DFT results

Task: estimate the harmonic transition-state theory on RPBE//rev-vdW-DF2 result for the reaction TaCp(CO)* → Ta(Cp)* + CO* on Si-terminated TaSi2(10-12).
Answer: common logarithm of the rate constant of the back reaction in s⁻¹ per site, at 300 °C and unit coverages 4.7